Calculated properties

At the transition-state theory on optB88-vdW//r2SCAN+rVV10 level, the reaction Mo(CO)6 → Mo(CO)5* + CO at a full inhibitor layer of acetylacetone (enol) (bound by Hacac + OH* → C5H7O2* + H2O; 3.6 per nm²), less one molecule per cell, on amorphous Al2O3 surface bearing 7.2 OH groups per nm² (in-plane cell area 1.11 nm², pressure of the gas 10 Pa) (remark: not checked against measurements; one patch of a glass that a learned potential made; the slab has a lower form; with estimated vibrations) shows a log10 k_fwd (k_fwd in s⁻¹, adsorbed reactant) at 250 °C of -2.6.